{"compound": "Fe3Co9Si4", "space_group": "Pm-3m", "method": "DFT-r2SCAN", "enthalpy of formation [eV atom⁻¹]": -0.38}